## Ti3AsN2 in P63/mmc
r2SCAN results
theoretical density: 5.85 g cm⁻³
energy relative to competing phases: 99 meV per atom
cohesive energy E_c: 5.97 eV per atom
total density of states (TDOS) at E_F: 0.59 per eV per atom